HSE06 gives silver on the tantalum site (Ag(Ta)) in D022 TaAl3 (1/9 substitution) an average DOS within approximately ±0.4 eV of the Fermi level of 0.163 states/eV per atom.
PBEsol gives a thin (110)-oriented layer of Ru-Co-Al compound RuCo2Al (thickness of about 8 Å, with substitution of the outermost Al by Ga) an average DOS within approximately ±0.2 eV of the Fermi level of 0.845 states/eV per atom, a spin polarization around the Fermi energy of -17.68 % and a largest atomic spin magnetic moment of 1.488 μ_B.
SevenNet-0 (machine-learned potential) predicts that hafnium silicide (HfSi) in C2/c has a Voigt–Reuss–Hill shear modulus of 56.36 GPa, a modulus of elasticity (Hill average) of 150.9 GPa, a ν (Hill average) of 0.338, a longitudinal acoustic velocity (polycrystalline average) of 4.805 km s⁻¹, a shear sound speed (polycrystalline) of 2.375 km s⁻¹ and a Debye temperature (elastic) of 307.7 K.
HSE06 predicts that tin on the antimony site (Sn(Sb)) (site 2 of 2) in InAl4P3Sb2 in Cm (1/6 substitution) has a calculated largest eigenvalue gap in the neighborhood of the Fermi level of 0.794 eV and a calculated electronic gap between occupied and empty levels of 0.000 eV.
r2SCAN+D3(BJ) gives InSbS3 in C2/m a hole conductivity effective mass (directional harmonic mean) of 0.788 m₀.
HSE06 gives KMgSbBr2Cl4 in C2 a formation energy from the elements of -1.47 eV per atom.
PBEsol predicts that MgAl2Se3S in Cm has a V/N of 23.9 A^3/atom.
PET-OMAD-S (machine-learned potential) predicts that niobium on the titanium site (Nb(Ti)) (14-fold site) in titanium gallium carbide (Ti6Ga2C) in P-62m (1/18 substitution) has a ΔE_sub of 0.20 eV.
PBEsol predicts that the (010) surface of Ti2IrSi2 in C2/m (5.8 Å film) has a work function Φ of 4.52 eV.
HSE06 gives chromium on the hafnium site (Cr(Hf)) in hexagonal HfB2 (25% Cr-doped) an average DOS within approximately ±0.4 eV of the Fermi level of 0.181 states/eV per atom.
PBEsol gives calcium palladium hydride (Ca2PdH4) in I4/mmm a V/N of 11.9 A^3/atom.
HSE06 predicts that a neutral Co-on-Zr antisite (14-fold site) in Zr6CoSe2 in P31m (27-atom cell) (remark: doubtful: the cells may be in different spin or electronic states, so their differences needn't come from the stated change) has an average DOS within approximately ±0.4 eV of the Fermi level of 0.461 states/eV per atom.
LDA gives TaNb6C2N5 in P-6m2 (remark: doubtful: it includes the strain energy of another functional's geometry) a formation energy from the elements of -1.22 eV per atom.
PBEsol gives the (100) surface of MgHg4STe4 in I-4m2 (6.8 Å film) an electron affinity (EA) of 4.36 eV.
r2SCAN+SOC gives a neutral vanadium-site vacancy (v(V)) (site 1 of 5) in V-Al-Sn compound V12Al3Sn in Pmmm (32-atom host supercell) an average DOS within approximately ±0.4 eV of the Fermi level of 1.161 states/eV per atom.
r²SCAN gives arsenic on the germanium site (As(Ge)) (5-fold site) in barium magnesium gold germanide (Ba2MgAu4Ge3) in C222 (1/9 substitution) an a of 6.517 angstrom, a cell length b of 6.529 angstrom, a c of 10.87 angstrom, a mean dopant–neighbour distance over the 5 closest atoms of 2.806 angstrom and a relative change in volume per atom of 0.153 %.
HSE06 gives the (110) surface of AgBSe2 in I-42d (10.0 Å film) a calculated energy band gap of 2.56 eV.
PET-OMat-S (machine-learned potential) gives rhenium on the tungsten site (Re(W)) in Ti-W-Al compound Ti3WAl2 in P4/mmm (1/4 substitution) a ΔE_sub of -0.82 eV.
r²SCAN gives the (100) surface of Ba-Sr-Ag compound Ba2SrAg in Pnma (8.5 Å thick) a work function Φ of 2.21 eV.
r²SCAN gives calcium palladium germanide (Ca5Pd2Ge) in Fmmm an a of 10.89 angstrom, a cell length b of 10.94 angstrom and a c of 14.26 angstrom.
PBEsol+DMFT predicts that Mn substituting for Cu in CuSbSe in P213 (25% Mn) has a largest screened d-shell local moment in the paramagnetic phase of 2.406 μ_B and an instantaneous d-shell moment (maximum over sites) of 2.849 μ_B.
MACE-MPA-0 (machine-learned potential) predicts that a neutral native germanium interstitial (Ge(i)) in lanthanum platinum germanide (LaPt4Ge12) in Im-3 (34 atoms per supercell, pure elements as reference) has a formation enthalpy of 1.74 eV.
r2SCAN+D3(BJ) predicts that the (11-20) surface of magnesium cadmium zinc selenide (MgCd2ZnSe4) in P3m1 (4.2 Å thick) (remark: doubtful: it includes the strain energy of another functional's geometry) has an E_surf of 0.42 J m-2.
MACE-MPA-0 (machine-learned potential) predicts that Zr2Pt2SnSi in R3m has a V/N of 20.5 A^3/atom.